First-principles data

## B33 PtHf in Cmcm, No. 63, DFT-r2SCAN optimised structure, a_0 < c_0 < b_0
PBEsol + Boltzmann transport with a constant mean free path results
remark: the same calculation in r2SCAN missed its lab check; the lattice has imaginary phonons at 295 K in one or more functionals
normal Hall coefficient at 295 K (low field along a, negative for n-type conduction): -2.43 ×10⁻¹⁰ m³/C
ordinary Hall coefficient R_0 at 295 K in a weak field parallel to b (negative for electron-like carriers): -1.15 ×10⁻¹⁰ m³/C
R_H (ordinary, B → 0, B ∥ c, T = 295 K, negative if electron-like): -0.322 ×10⁻¹⁰ m³/C
direction-averaged initial slope dρ_H/dB of the ordinary Hall resistivity at 295 K (negative if electron-like): -1.30 ×10⁻¹⁰ m³/C

## AgMgY in P6̄2m, No. 189, after r2SCAN structural relaxation
LAK + Boltzmann transport with a constant relaxation time results
remark: the same calculation in r2SCAN missed its lab check on Hall coefficients for a constant mean free path; so anisotropic that a polycrystal's value can lie far from the mean
normal Hall coefficient at 295 K (low field along a, negative for n-type conduction): 3.63 ×10⁻¹⁰ m³/C
R_H (ordinary, B → 0, B ∥ c, T = 295 K, negative if electron-like): 6.08 ×10⁻¹⁰ m³/C
direction-averaged initial slope dρ_H/dB of the ordinary Hall resistivity at 295 K (negative if electron-like): 4.45 ×10⁻¹⁰ m³/C